Formula; Symmetry; System; Method; Remark; Result; observed
Se2O2F2; C2; -; r²SCAN+rVV10 and r²SCAN; -; "elastic constant C11 38.5 GPa; elastic constant C12 3.0 GPa; elastic constant C13 6.6 GPa; elastic constant C22 52.3 GPa; elastic constant C23 5.5 GPa; elastic constant C33 33.1 GPa"; -
CdNi4Dy; F-43m, no. 216; -; r²SCAN; -; "vibrational contribution to the free energy at 50 K 30 meV atom⁻¹; vibrational contribution to the free energy at 100 K 26 meV atom⁻¹; vibrational contribution to the free energy at 200 K 8 meV atom⁻¹; vibrational contribution to the free energy at 298 K -22 meV atom⁻¹; vibrational contribution to the free energy at 600 K -156 meV atom⁻¹; vibrational contribution to the free energy at 1000 K -393 meV atom⁻¹"; -
MoLa2O6; I-42m, no. 121; holes; HSE06 + spin-orbit coupling; -; "Seebeck coefficient at room temperature and a carrier concentration of 1e+18 cm⁻³ 755 uV/K; Seebeck coefficient at room temperature and a carrier concentration of 1e+19 cm⁻³ 557 uV/K; Seebeck coefficient at room temperature and a carrier concentration of 1e+20 cm⁻³ 358 uV/K; Seebeck coefficient at room temperature and a carrier concentration of 1e+21 cm⁻³ 164 uV/K"; -
MgBa3GeN4; Pnna, no. 52; -; r²SCAN; -; "centroid of the Ba-projected phonon DOS 95 cm^-1; centroid of the Mg-projected phonon DOS 330 cm^-1; centroid of the Ge-projected phonon DOS 251 cm^-1; centroid of the N-projected phonon DOS 403 cm^-1"; -
YBiFe2O6; R3; at 300 K; r²SCAN+U; -; "κ_lat (a axis) 3.9 W m-1 K-1; κ_L,b 3.9 W m-1 K-1; κ_lat (c axis) 3.5 W m-1 K-1"; -
Hg3TeSe2; Cc, no. 9; electrons; HSE06 + spin-orbit coupling; -; "Seebeck coefficient at 900 K and a carrier concentration of 1e+18 cm⁻³ -59 uV/K; Seebeck coefficient at 900 K and a carrier concentration of 1e+19 cm⁻³ -83 uV/K"; -
pyrite-type OsS2; Pa-3; -; r²SCAN; -; cohesion energy calculated with SO coupling 5.03 eV atom⁻¹; cohesive energy = 5.11 eV per atom (heats of formation)
ThGa2; P6/mmm; electrons; r²SCAN + spin-orbit coupling; The undoped crystal's own electrons and holes change the coefficient by 10 μV/K or more up to 10²¹ per cm³ at 300 K, up to 10²¹ at 600 K and up to 10²¹ at 900 K, and the second set's often at heavier doping and lower temperature too. Those values hang on the overlap, and on giving electrons and holes the same relaxation time. r2SCAN can close a real gap; "Seebeck coefficient at 600 K and a carrier concentration of 1e+18 cm⁻³ -55 uV/K; Seebeck coefficient at 600 K and a carrier concentration of 1e+19 cm⁻³ -55 uV/K; Seebeck coefficient at 600 K and a carrier concentration of 1e+20 cm⁻³ -56 uV/K; Seebeck coefficient at 600 K and a carrier concentration of 1e+21 cm⁻³ -52 uV/K"; -
CH2HgN5; P21/c, no. 14; -; HSE; -; "electronic part of the relative permittivity (ε_el) 3.33; index of refraction (n) 1.83; n_max − n_min 0.387; normal-incidence reflectivity from ε_∞ 0.085; clamped-ion polarisability 11.1 Å³ per formula unit"; -
NbGaBaO5; C2/c, no. 15; holes; HSE06 + spin-orbit coupling; -; "Seebeck coefficient at room temperature and a carrier concentration of 1e+18 cm⁻³ 709 uV/K; Seebeck coefficient at room temperature and a carrier concentration of 1e+19 cm⁻³ 510 uV/K; Seebeck coefficient at room temperature and a carrier concentration of 1e+20 cm⁻³ 313 uV/K; Seebeck coefficient at room temperature and a carrier concentration of 1e+21 cm⁻³ 125 uV/K"; -
AuOF; R-3, no. 148; -; r²SCAN; -; "298 K rms displacement ⟨u_c²⟩^(1/2) of gold atoms 0.108 Å; rms displacement of Au perpendicular to c at 298 K 0.106 Å; 298 K rms displacement ⟨u_c²⟩^(1/2) of oxygen atoms 0.117 Å; rms displacement of O perpendicular to c at 298 K 0.114 Å; 298 K rms displacement ⟨u_c²⟩^(1/2) of fluorine atoms 0.139 Å; rms displacement of F perpendicular to c at 298 K 0.190 Å"; -
Tl2C2O4 (thallium oxalate); P21/c, no. 14; electrons; HSE06 + spin-orbit coupling; -; "(S²σ/τ)_max at room temperature 13 ×10¹⁰ W/(m K² s); (S²σ/τ)_max at T = 600 K 30 ×10¹⁰ W/(m K² s); (S²σ/τ)_max at T = 900 K 40 ×10¹⁰ W/(m K² s)"; -
KZnCO3F; P-6c2, no. 188; holes; r²SCAN + spin-orbit coupling; -; "(S²σ/τ)_max at room temperature 15 ×10¹⁰ W/(m K² s); (S²σ/τ)_max at T = 600 K 27 ×10¹⁰ W/(m K² s); (S²σ/τ)_max at T = 900 K 30 ×10¹⁰ W/(m K² s)"; -
henmilite (Ca2CuB2O12H12); -; -; r²SCAN; -; heat of formation -1.65 eV atom⁻¹; -
wurtzite InSb; P63mc; -; HSE06 + spin-orbit coupling; -; "intrinsic charge-carrier density (n_i, 300 K) 3.4e+16 cm^-3; intrinsic charge-carrier density (n_i, 600 K) 4.4e+17 cm^-3; intrinsic charge-carrier density (n_i, 900 K) 1.6e+18 cm^-3"; -
Gd2GeO5; Pnma, no. 62; 600 K; r²SCAN; -; "upper cut-off frequency enclosing 50% of the integrated spectral thermal conductivity κ(ω) 45 cm^-1; upper cut-off frequency enclosing 90% of the integrated spectral thermal conductivity κ(ω) 147 cm^-1"; -